{"formula": "Ti3Au2In", "sg": "P4/mmm", "xc": "hybrid DFT (HSE06)", "magnetic moment per atom [μ_B/atom]": 0.49}
{"formula": "NbIrCo4", "sg": "F-43m", "xc": "PBEsol+SOC", "magnetic moment per atom [μ_B/atom]": 0.94}